First-principles data

Calculations on a surface Ru atom (bonded to O and 9 Ru, and to N of the adsorbate; 1.1 Å below the adsorbate-free surface's top heavy atom) beside the adsorbed product of the step SiMe3(NMe2) → SiMe3* + NMe2* on Ru(0001), with a quarter layer of O in hcp hollows (2×2) (coverage 0.99 per nm²) with r²SCAN ΔSCF on r²SCAN+rVV10 geometries (remark: its lab check passed, but had no case like this; the product may have lower forms) yield a binding energy of the Ru 3d5/2 photoemission line (zero at the Fermi level, calibrated using one measured line) of 280.24 eV, a ruthenium 3d5/2 core-electron binding energy shift (ΔCEBE) from the same level in the substrate of 0.25 eV, an initial-state contribution to the Ru 3d5/2 core-level shift relative to the substrate peak of 0.25 eV and a final-state component of the Ru 3d5/2 CLS (referenced to the substrate line) of 0.00 eV.